| Formula | Symmetry | Case | Functional | Remark | Result |
|---|---|---|---|---|---|
| intermetallic SrAgZnGa | R3m | on the lattice of SrPdZnGa | HISS | - | electronic density of states near the Fermi level (within about 0.2 eV) 0.403 states/eV per atom; ⟨vF⟩ 6.791 10⁵ m/s |
| intermetallic YScSn₂ | Amm2 | - | SevenNet-0 (machine-learned potential) | - | lowest q = 0 optical phonon frequency ν_opt (minus sign if imaginary) 41.82 1/cm |
| intermetallic BaLa₂Ru | R3m | - | r2SCAN meta-GGA | - | mass per unit volume 5.479 g cm⁻³; mean nearest-neighbour distance 3.194 angstrom; unit-cell parameter a 4.245 angstrom; c-axis lattice parameter 30.07 angstrom; ⟨dNN⟩ (Ru site, 6-fold coordination) 2.846 angstrom |
| ordered AlTa₀.₅Nb₀.₅O₄ | Imm2 | - | HSE06+BSE | - | Eb (lowest direct exciton) 0.678 eV; index of refraction at 589 nm (excitons included) 2.204 |
| Sr2AgAuO4 | C2/m | +1% biaxial strain in the (100) plane | HSE06 hybrid DFT | without LO-TO splitting | highest-frequency Γ mode without LO–TO splitting 565 1/cm |
| ordered MnFeHf₀.₅Zr₀.₅Si₂ | C222 | +1.8% shear strain between [010] and [001] | r2SCAN meta-GGA | - | electronic density of states near the Fermi level (within about 0.2 eV) 0.408 states/eV per atom; spin polarization P close to the Fermi level 25.69 %; max. atomic spin moment ms 2.819 Bohr magnetons; strain energy 1.384 meV/atom; shear stress τ 1.779 GPa |
| FrCdICl2 | P4/mmm | - | PBE0 | - | computed Eg 2.49 eV |
| Rb2TeS2 | Cmc21 | - | DFT (PBEsol) | without LO-TO splitting | highest-frequency Γ mode without LO–TO splitting 317 1/cm |
| NbIr3 | Pm-3m | +0.75% biaxial strain in the (001) plane | HSE06 hybrid DFT | - | lowest q = 0 optical phonon frequency ν_opt (minus sign if imaginary) 137.4 1/cm |
| calcium thorium fluoride (CaThF₆) | Fm3̄m | - | HSE06 hybrid DFT | - | average electron effective mass 0.66 mₑ |
| niobium vanadium fluoride (NbVF₆) | I4/mmm | +1% uniaxial strain along [110] | rMS-RPBEl | - | computed Eg 0.36 eV |
| scandium zirconium oxide (Sc₄ZrO₄) | I4/m | - | WC | - | computed Eg 0.00 eV |
| ordered Mg₀.₂₅Cd₀.₇₅S | R3m | -4.5% biaxial strain in the (10-10) plane, other dimensions held | optB88-vdW | - | computed lowest direct bandgap 1.452 eV |
| Nb2Ta2CN3 | P3m1 | on the lattice of Nb2Mo2CN3 | DFT-LDA | - | electronic density of states near the Fermi level (within about 0.2 eV) 0.493 states/eV per atom |
| VCrIr3Mn3 | P-6m2 | -2% uniaxial strain along [11-20] | DFT (PBEsol) | - | lowest q = 0 optical phonon frequency ν_opt (minus sign if imaginary) 100.7 1/cm |
| strontium palladium platinum oxide (SrPdPt₂O₆) | Cmmm | +4.5% biaxial strain in the (100) plane, other dimensions held | AM05 | - | electronic density of states near the Fermi level (within about 0.2 eV) 0.351 states/eV per atom |